{"formula": "amorphous Al2O3 with 7.2 F per nm²", "case": "surface Al atom (bonded to F and 2 O, and to F of the adsorbate; 1.0 Å below the adsorbate-free surface's top heavy atom) beside intact adsorbed WF6, coverage 0.90 per nm²", "xc": "r²SCAN on r²SCAN+rVV10 geometries", "remark": "one small patch, and a learned potential made the glass; the surface is metastable, as it has a lower form; a bond of the surface opens", "Q_Bader of Al (ground state) [e]": 2.50, "Bader charge on core-ionised Al, counting the hole's positive charge [e]": 3.03}